{"compound": "Tl2W2O7", "space_group": "Amm2", "method": "r2SCAN+rVV10", "frequency of the softest optical mode at the Brillouin-zone center [1/cm]": 14, "highest zone-centre vibrational frequency including the LO shift [1/cm]": 927}
{"compound": "Cs2KLuF6", "space_group": "Fm-3m", "method": "r2SCAN+rVV10", "frequency of the softest optical mode at the Brillouin-zone center [1/cm]": -34, "highest zone-centre vibrational frequency including the LO shift [1/cm]": 511}
{"compound": "chalcopyrite lithium aluminum telluride", "method": "r2SCAN+rVV10", "frequency of the softest optical mode at the Brillouin-zone center [1/cm]": 53, "highest zone-centre vibrational frequency including the LO shift [1/cm]": 358}
{"compound": "lithium cesium molybdate", "space_group": "R3", "method": "r2SCAN+rVV10", "frequency of the softest optical mode at the Brillouin-zone center [1/cm]": 40, "highest zone-centre vibrational frequency including the LO shift [1/cm]": 945, "average frequency ω_avg of the polar lattice vibrations [1/cm]": 91}
{"compound": "TlAsTe2", "space_group": "R-3m", "method": "r2SCAN+rVV10", "frequency of the softest optical mode at the Brillouin-zone center [1/cm]": 37, "highest zone-centre vibrational frequency including the LO shift [1/cm]": 174}
{"compound": "caesium oxide", "space_group": "P-3m1", "method": "r2SCAN+rVV10", "frequency of the softest optical mode at the Brillouin-zone center [1/cm]": 52, "highest zone-centre vibrational frequency including the LO shift [1/cm]": 345, "smallest principal static dielectric constant": 5.23}
{"compound": "KI2O5F", "space_group": "Pc", "method": "r2SCAN+rVV10", "frequency of the softest optical mode at the Brillouin-zone center [1/cm]": 44, "highest zone-centre vibrational frequency including the LO shift [1/cm]": 876, "average frequency ω_avg of the polar lattice vibrations [1/cm]": 109}
{"compound": "SrLiN", "space_group": "P4_2/mmc", "method": "r2SCAN+rVV10", "frequency of the softest optical mode at the Brillouin-zone center [1/cm]": 120, "highest zone-centre vibrational frequency including the LO shift [1/cm]": 656, "average frequency ω_avg of the polar lattice vibrations [1/cm]": 286}
{"compound": "PbGe2S3", "space_group": "P2_1/c", "method": "r2SCAN+rVV10", "frequency of the softest optical mode at the Brillouin-zone center [1/cm]": 32, "highest zone-centre vibrational frequency including the LO shift [1/cm]": 331}
{"compound": "K2CuBAs2", "space_group": "C2/m", "method": "r2SCAN+rVV10", "frequency of the softest optical mode at the Brillouin-zone center [1/cm]": -26, "highest zone-centre vibrational frequency including the LO shift [1/cm]": 1020}
{"compound": "NaTaO3", "space_group": "R3c", "method": "r2SCAN+rVV10", "frequency of the softest optical mode at the Brillouin-zone center [1/cm]": 76, "highest zone-centre vibrational frequency including the LO shift [1/cm]": 959}
{"compound": "Ag2MgI4", "space_group": "I-42m", "method": "r2SCAN+rVV10", "frequency of the softest optical mode at the Brillouin-zone center [1/cm]": 32, "highest zone-centre vibrational frequency including the LO shift [1/cm]": 274, "average frequency ω_avg of the polar lattice vibrations [1/cm]": 68}
{"compound": "gold(III) phosphate", "space_group": "Ibam", "method": "r2SCAN+rVV10", "frequency of the softest optical mode at the Brillouin-zone center [1/cm]": 89, "highest zone-centre vibrational frequency including the LO shift [1/cm]": 1118}
{"compound": "SnPb2Br6", "space_group": "C2/m", "method": "r2SCAN+rVV10", "frequency of the softest optical mode at the Brillouin-zone center [1/cm]": 28, "highest zone-centre vibrational frequency including the LO shift [1/cm]": 157, "average frequency ω_avg of the polar lattice vibrations [1/cm]": 40}
{"compound": "Al2ZnLi2O5", "space_group": "P2_1", "method": "DFT-r2SCAN", "frequency of the softest optical mode at the Brillouin-zone center [1/cm]": 130, "highest zone-centre vibrational frequency including the LO shift [1/cm]": 912}
{"compound": "K6CdTe4", "space_group": "P63mc", "method": "r2SCAN+rVV10", "frequency of the softest optical mode at the Brillouin-zone center [1/cm]": 38, "highest zone-centre vibrational frequency including the LO shift [1/cm]": 166, "average frequency ω_avg of the polar lattice vibrations [1/cm]": 104}
{"compound": "LaOI", "space_group": "P4/nmm", "method": "r2SCAN+rVV10", "frequency of the softest optical mode at the Brillouin-zone center [1/cm]": 64, "highest zone-centre vibrational frequency including the LO shift [1/cm]": 523}
{"compound": "LaNi5Sb3", "space_group": "Cmcm", "method": "DFT-PBEsol", "frequency of the softest optical mode at the Brillouin-zone center [1/cm]": 30, "maximum phonon frequency ω_max at the Gamma point (no NAC) [1/cm]": 283, "in-phase vibration frequency of La and its periodic replicas [1/cm]": 82}
{"compound": "Ge2TeI2", "space_group": "P-3m1", "method": "r2SCAN+rVV10", "frequency of the softest optical mode at the Brillouin-zone center [1/cm]": -33, "highest zone-centre vibrational frequency including the LO shift [1/cm]": 178}
{"compound": "ScCs3Ge3Cl12", "space_group": "R3m", "method": "r2SCAN+rVV10", "frequency of the softest optical mode at the Brillouin-zone center [1/cm]": 27, "highest zone-centre vibrational frequency including the LO shift [1/cm]": 330, "average frequency ω_avg of the polar lattice vibrations [1/cm]": 76}
{"compound": "PbO", "space_group": "P4/nmm", "method": "r2SCAN+rVV10", "frequency of the softest optical mode at the Brillouin-zone center [1/cm]": 86, "highest zone-centre vibrational frequency including the LO shift [1/cm]": 491, "smallest principal static dielectric constant": 8.50}
{"compound": "tribasic sodium phosphate", "space_group": "Pnma", "method": "r2SCAN+rVV10", "frequency of the softest optical mode at the Brillouin-zone center [1/cm]": 23, "highest zone-centre vibrational frequency including the LO shift [1/cm]": 1110}
{"compound": "Na4Sb(PO4)3", "space_group": "R32", "method": "r2SCAN+rVV10", "frequency of the softest optical mode at the Brillouin-zone center [1/cm]": -45, "highest zone-centre vibrational frequency including the LO shift [1/cm]": 1250}
{"compound": "Au2LiPS4", "space_group": "I222", "method": "r2SCAN+D4", "frequency of the softest optical mode at the Brillouin-zone center [1/cm]": -8, "highest zone-centre vibrational frequency including the LO shift [1/cm]": 548}
{"compound": "AgNa2Sb", "space_group": "Cmcm", "method": "r2SCAN+rVV10", "frequency of the softest optical mode at the Brillouin-zone center [1/cm]": 50, "highest zone-centre vibrational frequency including the LO shift [1/cm]": 218}
{"compound": "AgLuSe2", "space_group": "I4_1md", "method": "r2SCAN+rVV10", "frequency of the softest optical mode at the Brillouin-zone center [1/cm]": -19, "highest zone-centre vibrational frequency including the LO shift [1/cm]": 213}
{"compound": "VBa2N3", "space_group": "Cmce", "method": "r2SCAN+rVV10", "frequency of the softest optical mode at the Brillouin-zone center [1/cm]": 54, "highest zone-centre vibrational frequency including the LO shift [1/cm]": 919, "average frequency ω_avg of the polar lattice vibrations [1/cm]": 123}
{"compound": "CdAgLaP2", "space_group": "P3m1", "method": "r2SCAN+rVV10", "frequency of the softest optical mode at the Brillouin-zone center [1/cm]": 71, "highest zone-centre vibrational frequency including the LO shift [1/cm]": 296}
{"compound": "sodium aluminum fluoride", "space_group": "P-31c", "method": "r2SCAN+rVV10", "frequency of the softest optical mode at the Brillouin-zone center [1/cm]": 78, "highest zone-centre vibrational frequency including the LO shift [1/cm]": 684}
{"compound": "Mo4Hg2Te3Se5", "space_group": "Pm", "method": "r2SCAN+rVV10", "frequency of the softest optical mode at the Brillouin-zone center [1/cm]": 14, "highest zone-centre vibrational frequency including the LO shift [1/cm]": 336}
{"compound": "ThPb2Si2O8", "space_group": "R-3m", "method": "r2SCAN+rVV10", "frequency of the softest optical mode at the Brillouin-zone center [1/cm]": -111, "highest zone-centre vibrational frequency including the LO shift [1/cm]": 1038}
{"compound": "SnPb2F6", "space_group": "P2_1/c", "method": "r2SCAN+rVV10", "frequency of the softest optical mode at the Brillouin-zone center [1/cm]": 22, "highest zone-centre vibrational frequency including the LO shift [1/cm]": 441, "smallest principal static dielectric constant": 14.79}